Calculated properties

Task: estimate the BEEF-vdW result for In₃AlAs₂Sb₂ (space group Cmm2, orthorhombic) (-1% uniaxial strain along [010]).
Answer: min. optical phonon freq. at Γ (imag. as negative) 41.78 1/cm